Calculations on Ba3MgIr2O9 (space group P-3m1) with r²SCAN yield a minimum iridium–oxygen bond distance d_min of 1.94 Å, a minimum magnesium–oxygen bond distance d_min of 2.10 Å and a minimum barium–oxygen bond distance d_min of 2.84 Å. Calculations on Na4GaCr3O8 (space group R-3m) with r2SCAN+U yield a minimum gallium–oxygen bond distance d_min of 2.01 Å, a minimum chromium–oxygen bond distance d_min of 2.02 Å and a minimum sodium–oxygen bond distance d_min of 2.35 Å. With r2SCAN+U, we obtain for AgNiCrF6 (space group P-31c) a minimum chromium–fluorine bond distance d_min of 1.92 Å, a minimum nickel–fluorine bond distance d_min of 2.01 Å and a minimum silver–fluorine bond distance d_min of 2.45 Å. With r2SCAN+U, we obtain for Rb4CoO4 (space group P-1) a minimum cobalt–oxygen bond distance d_min of 1.81 Å and a minimum rubidium–oxygen bond distance d_min of 2.70 Å. With r²SCAN, we obtain for La2HfRh3As4 (space group P-4m2) a minimum rhodium–arsenic bond distance d_min of 2.45 Å, a minimum hafnium–arsenic bond distance d_min of 2.67 Å and a minimum lanthanum–arsenic bond distance d_min of 3.22 Å. With r2SCAN+rVV10, we obtain for ordered Rb0.5K0.5LiSe (space group P4mm) a minimum lithium–selenium bond distance d_min of 2.64 Å, a minimum potassium–lithium bond distance d_min of 3.33 Å and a minimum rubidium–lithium bond distance d_min of 3.40 Å. Calculations on UCu4Au (space group F-43m) with r²SCAN yield a smallest copper–copper separation d_min of 2.49 Å, a minimum copper–gold bond distance d_min of 2.95 Å and a minimum uranium–copper bond distance d_min of 2.96 Å. With r²SCAN, we obtain for CeMgSbN (space group P4/nmm) a minimum cerium–nitrogen bond distance d_min of 2.34 Å and a minimum magnesium–antimony bond distance d_min of 2.83 Å. Calculations on Pt5Cu7 (space group P2) with r²SCAN yield a minimum platinum–copper bond distance d_min of 2.57 Å and a smallest copper–copper separation d_min of 2.63 Å. Calculations on Mn2Te2S (space group R-3m) with r2SCAN+rVV10 yield a minimum manganese–sulfur bond distance d_min of 2.60 Å and a minimum manganese–tellurium bond distance d_min of 2.72 Å. With r2SCAN+rVV10, we obtain for C15H17Cl2NO (space group Cc) a minimum carbon–hydrogen bond distance d_min of 1.08 Å, a smallest carbon–carbon separation d_min of 1.39 Å, a minimum carbon–oxygen bond distance d_min of 1.42 Å, a minimum carbon–nitrogen bond distance d_min of 1.44 Å and a minimum carbon–chlorine bond distance d_min of 1.76 Å. Calculations on TiNbGa2 (space group P4/mmm) with r²SCAN yield a smallest gallium–gallium separation d_min of 2.80 Å and a minimum titanium–niobium bond distance d_min of 2.80 Å. With r²SCAN, we obtain for Li6MnS4 (space group P4_2/nmc) a minimum lithium–sulfur bond distance d_min of 2.41 Å and a minimum manganese–sulfur bond distance d_min of 2.42 Å. Calculations on TlPuI4 (space group C2/m) with r2SCAN+rVV10 yield a minimum plutonium–iodine bond distance d_min of 3.05 Å and a minimum thallium–iodine bond distance d_min of 3.46 Å. With r²SCAN, we obtain for Mg4IrPtGe2 (space group P-6m2) a minimum iridium–germanium bond distance d_min of 2.50 Å, a minimum platinum–germanium bond distance d_min of 2.50 Å, a smallest magnesium–magnesium separation d_min of 2.80 Å and a minimum magnesium–iridium bond distance d_min of 2.83 Å. Calculations on Y3Te2S (space group C2/m) with r2SCAN+rVV10 yield a minimum yttrium–sulfur bond distance d_min of 2.74 Å and a minimum yttrium–tellurium bond distance d_min of 2.98 Å. With r²SCAN, we obtain for Ag3Mn3VS8 (space group R-3m) a minimum vanadium–sulfur bond distance d_min of 2.42 Å, a minimum manganese–sulfur bond distance d_min of 2.44 Å and a minimum silver–sulfur bond distance d_min of 2.70 Å. With r2SCAN+rVV10, we obtain for C10H8CoN2O6V2 (space group P-1) a minimum hydrogen–carbon bond distance d_min of 1.08 Å, a minimum nitrogen–carbon bond distance d_min of 1.34 Å, a smallest carbon–carbon separation d_min of 1.38 Å, a minimum vanadium–oxygen bond distance d_min of 1.61 Å and a minimum cobalt–oxygen bond distance d_min of 1.92 Å. Calculations on Hf3Co4As4 (space group Pm) with r²SCAN yield a minimum cobalt–arsenic bond distance d_min of 2.31 Å, a minimum hafnium–arsenic bond distance d_min of 2.63 Å and a minimum hafnium–cobalt bond distance d_min of 2.73 Å. With r²SCAN, we obtain for Y2NiSi3 (space group P6/mmm) a minimum nickel–silicon bond distance d_min of 2.22 Å and a minimum yttrium–silicon bond distance d_min of 3.04 Å. Calculations on C8H16Br4S2Te (space group P2_1/c) with r2SCAN+rVV10 yield a minimum carbon–hydrogen bond distance d_min of 1.09 Å, a minimum carbon–sulfur bond distance d_min of 1.83 Å and a minimum tellurium–bromine bond distance d_min of 2.70 Å. With r2SCAN+rVV10, we obtain for InTi3S6 (space group P-3m1) a minimum titanium–sulfur bond distance d_min of 2.40 Å and a minimum indium–sulfur bond distance d_min of 3.30 Å. With r2SCAN+rVV10, we obtain for C10H14N2O8P2Zn2 (space group P2_1/c) a minimum zinc–oxygen bond distance d_min of 1.90 Å. Calculations on PrRu2Ge2 (space group I4/mmm) with r²SCAN yield a minimum ruthenium–germanium bond distance d_min of 2.43 Å and a minimum praseodymium–ruthenium bond distance d_min of 3.30 Å. Calculations on Pd14Te (space group P-1) with r²SCAN yield a minimum palladium–tellurium bond distance d_min of 2.61 Å and a smallest palladium–palladium separation d_min of 2.74 Å. Calculations on RbHgInI2 (space group C2/m) with r2SCAN+rVV10 yield a minimum mercury–indium bond distance d_min of 3.07 Å, a minimum indium–iodine bond distance d_min of 3.08 Å and a minimum rubidium–iodine bond distance d_min of 3.60 Å. With r²SCAN, we obtain for Cu6Zn5Al (space group Cmmm) a minimum copper–aluminum bond distance d_min of 2.53 Å and a minimum copper–zinc bond distance d_min of 2.53 Å. Calculations on SrCuZnF6 (space group C2) with r2SCAN+U yield a minimum copper–fluorine bond distance d_min of 1.90 Å, a minimum zinc–fluorine bond distance d_min of 2.00 Å and a minimum strontium–fluorine bond distance d_min of 2.43 Å. With r²SCAN, we obtain for CaAu3Ga3 (space group P2_1/m) a minimum gold–gallium bond distance d_min of 2.57 Å and a minimum calcium–gold bond distance d_min of 3.04 Å. With r²SCAN, we obtain for MgCo4Al8 (space group I4/mmm) a minimum cobalt–aluminum bond distance d_min of 2.46 Å and a minimum magnesium–aluminum bond distance d_min of 2.81 Å. With r²SCAN, we obtain for Cr2Co3Ir3 (space group Pm) a smallest cobalt–cobalt separation d_min of 2.55 Å, a minimum cobalt–iridium bond distance d_min of 2.56 Å and a minimum chromium–iridium bond distance d_min of 2.58 Å. Calculations on KCN (space group Pmmn) with r²SCAN yield a minimum carbon–nitrogen bond distance d_min of 1.17 Å and a minimum potassium–nitrogen bond distance d_min of 2.85 Å.